compound; space group; theory; magnetic moment [μB/atom]
ZrGeSb; P4/nmm; vdW-DF-cx; 0.00
Pt8AsS15; P2/m; r2SCAN meta-GGA; 0.00